Computed values

r²SCAN+rVV10 with HSE06 band edges run on molybdenite (MoS₂) (P6₃/mmc), Cl interstitial defect (Clᵢ) (remark: a lower state may be missing) finished: highest stable defect charge state = 1 e, lowest stable defect charge state = -1 e
r²SCAN+rVV10 with HSE06 band edges run on 2H-WS2 (P63/mmc), Hf on W's site finished: highest stable defect charge state = 0.00 e, lowest stable defect charge state = -2 e
r²SCAN+rVV10 with HSE06 band edges run on rhombohedral GeTe, Au interstitial defect (Auᵢ) (remark: a lower state may be missing; a further charge may be stable; this method missed its lab check) finished: highest stable defect charge state = 1 e, lowest stable defect charge state = 0.00 e
HSE06 hybrid DFT run on cubic SrTiO₃, Sr-site In (In_Sr) (remark: this method missed its lab check) finished: highest stable defect charge state = 1 e, lowest stable defect charge state = -1 e
r²SCAN with HSE06 band edges run on monoclinic HfO₂ (P2₁/c), Na interstitial defect (Naᵢ) (remark: a lower state may be missing; a further charge may be stable) finished: highest stable defect charge state = 1 e, lowest stable defect charge state = 0.00 e
DD-RSH-CAM run on ZnInGaO₄ (R3m), H interstitial defect (Hᵢ) (remark: a lower state may be missing; this method missed its lab check) finished: highest stable defect charge state = 1 e, lowest stable defect charge state = 0.00 e
r²SCAN+rVV10 with HSE06 band edges run on zinc-blende InP (F-43m), Pb on In's site (remark: a further charge may be stable; this method missed its lab check) finished: highest stable defect charge state = 1 e, lowest stable defect charge state = 0.00 e
DD-RSH-CAM run on tetragonal SnO, Sn-site B (B_Sn) (remark: this method missed its lab check) finished: highest stable defect charge state = 1 e, lowest stable defect charge state = 0.00 e
DD-RSH-CAM run on AlSb, Sb-site Te (Te_Sb) (remark: a charge may not be stable; a further charge may be stable; this method missed its lab check) finished: highest stable defect charge state = 1 e, lowest stable defect charge state = -1 e
DD-RSH-CAM run on ZnTe, Co interstitial defect (Coᵢ) (remark: a lower state may be missing; this method missed its lab check) finished: highest stable defect charge state = 2 e, lowest stable defect charge state = -1 e
DD-RSH-CAM run on ordered In₀.₁₂₅Al₀.₈₇₅N (Cm), Al-site Ti (Ti_Al), ordered alloy, Wyckoff position 4b, coordinated by 4 N at an average distance of 1.90 Å (remark: this method missed its lab check) finished: highest stable defect charge state = 1 e
HSE06 hybrid DFT run on orthorhombic Ta₃N₅, Ta-site La (La_Ta), 8f position, CN = 6 (N), average neighbour distance 2.09 Å finished: highest stable defect charge state = 4 e, lowest stable defect charge state = -2 e
dielectric-dependent range-separated hybrid r²SCAN run on free-standing Janus MoSSe ML (2H) containing N at one S site finished: most positive thermodynamically stable charge = 1 e, lowest thermodynamically stable charge state = -1 e
DD-RSH-CAM run on α-Al₂O₃, As interstitial defect (Asᵢ) (remark: a lower state may be missing; the guest may have taken a host atom's site; this method missed its lab check) finished: highest stable defect charge state = 5 e, lowest stable defect charge state = -3 e
r²SCAN with HSE06 band edges run on rhombohedral BaTiO3 (R3m), Hf on Ba's site (remark: a further charge may be stable) finished: highest stable defect charge state = 2 e, lowest stable defect charge state = 0.00 e
DD-RSH-CAM run on InAs, In-site Ta (Ta_In) (remark: a further charge may be stable; this method missed its lab check) finished: highest stable defect charge state = 2 e, lowest stable defect charge state = 0.00 e